{"compound": "Cl-covered Si(001)-2×1, strained by +1.5% in its plane", "system": "reaction SiH4(g) + Cl* → H* + SiH3Cl(g) (exchange with a surface group; the two bonds swap partners) at a surface Si atom, surface supercell of 2.44 nm²", "method": "transition-state theory on ωB97M-V//r2SCAN+rVV10 with a CCSD(T) cluster correction", "remark": "not checked against measurements", "log₁₀ of the rate of crossing the barrier from the gas, per free site, in s⁻¹, at p = 1 Torr and T = 400 °C": -8.9, "log₁₀ of the rate of crossing the barrier from the gas, per free site, in s⁻¹, at p = 1 Torr and T = 600 °C": -6.1, "log₁₀ of the rate of crossing the barrier from the gas, per free site, in s⁻¹, at p = 1 Torr and T = 800 °C": -4.3, "log₁₀ of the rate of crossing the barrier from the gas, per free site, in s⁻¹, at p = 1 Torr and T = 1000 °C": -3.1}